Simulation summary

crystal, space group, system, functional, remark, ¹⁷⁷Hf A-tensor eigenvalue of smallest magnitude [MHz], ¹⁷⁷Hf principal hyperfine coupling constant (middle by magnitude) [MHz], ¹⁷⁷Hf principal hyperfine coupling constant (largest in magnitude) [MHz]
hafnium oxide, #29, "F-N pair (F_O–N_O), charge -1, spin 1/2, on the O site with 3 Hf at a mean 2.10 Å and the O site with 4 Hf at a mean 2.18 Å, about C1 symmetry, nucleus: Hf with 7 O at 2.06 to 2.25 Å, 3.15 Å from the atom with the most spin", HSE06 hybrid DFT, "hardly checked against measurements for such a metal; this charge is never the stable one; the electron may be partly the host's own; the orbital term is left out, and may be large; the isotropic part lacks core polarization", -11.5, 11.6, -16.3
HZO, #7, "Ta-vacancy pair (Ta_Hf–Vac_O), polar orthorhombic phase, Hf and Zr in alternate (001) planes, charge 0, spin 1/2, on the O site with 2 Hf and 2 Zr at a mean 2.19 Å, about C1 symmetry, nucleus: Hf with 7 O at 2.04 to 2.25 Å, 3.51 Å from the atom with the most spin", HSE06 hybrid DFT, hardly checked against measurements for such a metal; the isotropic part lacks core polarization, 15.4, 16.1, 17.4
HfSiO4, I41/amd, "N on O's site next to Y on Hf's site, charge 0, spin 1, about Cs symmetry, nucleus: Hf with 7 O at 2.04 to 2.30 Å and 1 N at 2.23 Å, 2.23 Å from the atom with the most spin", HSE06 hybrid DFT, the isotropic part lacks core polarization, -14.9, -15.5, -17.4
aluminum nitride, -, "Al-site Hf (Hf_Al), charge -1, spin 1, about Cs symmetry, nucleus: Hf with 5 N at 2.06 to 2.80 Å, part of the defect and with the most spin", HSE06 hybrid DFT, "hardly checked against measurements for such a metal; the ground state is unsure; the orbital term is left out, and may be large; the isotropic part lacks core polarization", 64.7, 74.0, 109